crystal, system, functional, remark, peak energy of the proposed pathway relative to the adsorbed products at infinite separation [eV]
the reaction SiH4* → SiH3* + H* on Si-terminated MnP-type RhSi(011) (axes b < a < c) precovered with 4.4 PF3 per nm², 1.58 nm² cell, rev-vdW-DF2, this method missed its lab check on clean surfaces' barriers; no saddle was found on the path, 0.45
the reaction SiH3CH3* → SiH2CH3* + H* on Si-terminated tetragonal MoSi2(112) precovered with 6.5 CH3 per nm², 1.24 nm² cell, RPBE//rev-vdW-DF2, "the surface itself rearranges; an adsorbed state may be short-lived; the layer has a lower arrangement that the search missed; the barrier may be far too high, as the path may not begin at the reactant's lowest pose; counts from the reactant's rearranged layer; the top may be too high, as its layer is in a higher form than the reactant's; may include a further rebuilding of the surface; the barrier may be far too high, as the top wasn't joined to the reactant; no saddle, as the path falls straight to the products", 0.98